First-principles data

We ran MACE-MPA-0 (machine-learned potential) on HgMgSTe3Zn2 (Pm) and found that its aggregate shear-wave velocity VS is 1.764 km s⁻¹ and its θD from the mean sound velocity is 189.0 K.
We ran DFT-r2SCAN on Ag2CuSnTe4 (I-42m) and found that its wavenumber of the lowest-lying optical phonon at the Brillouin zone centre (negative if imaginary) is 44.19 cm^-1.
When a neutral vacant arsenic site (7-fold site) in As3Ba2Cd2 (C2/m) (42-atom cell) is calculated with DFT-PBEsol (remark: doubtful: the moment doesn't fit the electron count, so bands are partly filled on this k-mesh), the net μ_spin per cell is 0.530 μB and the maximum local spin moment is 0.016 μB.
When the (10-10) surface of Na3Ba3AsSb2 (P-62m) (14.4 Å film) is calculated with BEEF-vdW, the electron affinity χ is 2.7 eV.
When AuS2Sc4Se (P2/m) is calculated with mBEEF, the average DOS within approximately ±0.4 eV of the Fermi level is 0.545 states/eV per atom.
When Ge3Ti5 (Fmmm) is calculated with MS-PBEl, the average DOS within approximately ±0.4 eV of the Fermi level is 0.999 states/eV per atom.
We ran r2SCAN+D3(BJ) on an isolated sheet of Ga5InS4Se2 (Cm) (1 layer) (remark: doubtful) and found that its electron affinity χ is 3.9 eV.
When As2CuPtSr (P4/nmm) is calculated with N12, the average DOS within approximately ±0.2 eV of the Fermi level is 0.262 states/eV per atom.
When CdO2Rb2 (001) (Pbcn) (6.3 Å film) is calculated with PBEsol+D3, the calculated electronic band gap is 1.2 eV.
When Au2Ta3 (001) (I4/mmm) (7.6 Å film) is calculated with PET-MAD-S 1.6 (machine-learned potential), the surface energy σ is 1.6 J m⁻².
We ran HISS on AuSn (Pnma) and found that its calculated electronic band gap is 0.0 eV. In experiments on AuSn (B8_1, P63/mmc), the band gap is 0 eV (a metal, no gap).
We ran DFT-r2SCAN on SrPd2Ga (P63/mmc) and found that its formation energy is -0.7 eV/atom.